DFT results

Task: estimate the HISS result for a neutral interstitial nitrogen atom in W₅Mo₃ (R32, No. 155) (32-atom cell).
Answer: near-Fermi-level density of states (DOS, window half-width ≈ 0.4 eV) 0.339 states/eV per atom

Q: What does DFT (PBEsol) give for a neutral titanium vacancy in Ti₂Te (I4/mmm, No. 139) (27-atom cell)?
A: The near-Fermi-level density of states (DOS, window half-width ≈ 0.4 eV) is 0.914 states/eV per atom.

Task: estimate the DFT (r2SCAN) result for Mg substituting for Si in Ni3Si (Pm-3m) (1 in 8).
Answer: near-Fermi-level density of states (DOS, window half-width ≈ 0.4 eV) 0.733 states/eV per atom

Task: estimate the vdW-DF2 result for YLuNBi (P4/nmm, No. 129).
Answer: near-Fermi-level density of states (DOS, window half-width ≈ 0.4 eV) 0.120 states/eV per atom

Task: estimate the DFT (r2SCAN) result for IrNi₅Zn₆ (Cmmm, No. 65).
Answer: near-Fermi-level density of states (DOS, window half-width ≈ 0.4 eV) 0.373 states/eV per atom

Q: What does r²SCAN+rVV10 give for WMoRh2Co4 (Amm2)?
A: The near-Fermi-level density of states (DOS, window half-width ≈ 0.4 eV) is 0.636 states/eV per atom, the electron spin polarization in an energy window around E_F is -4.07 % and the maximum atom-resolved spin moment is 1.264 μB.

Q: What does SG4 give for gallium substituting for gold in Nb₃Au₂ (I4/mmm, No. 139) (1 in 10)?
A: The near-Fermi-level density of states (DOS, window half-width ≈ 0.4 eV) is 0.602 states/eV per atom.

Q: What does DFT (PBEsol) give for Sr₃ScFe₂O₉ (P3̄m1, No. 164)?
A: The near-Fermi-level density of states (DOS, window half-width ≈ 0.4 eV) is 0.248 states/eV per atom, the electron spin polarization in an energy window around E_F is -66.70 % and the maximum atom-resolved spin moment is 1.901 μB.